Calculated properties

crystal & symmetry & method & avg. Bader charge (Hf) [e] & avg. Bader charge (Pd) [e] \\
\hline
Hf$_{3}$Pd & Cmcm, #63 & DFT-r2SCAN & 0.66 & -1.98 \\